{"formula": "BeCaSnSiP₄", "sg": "I4̄", "xc": "DFT-LDA", "remark": "doubtful: it includes the strain energy of another functional's geometry", "energy of formation [eV per atom]": -0.25}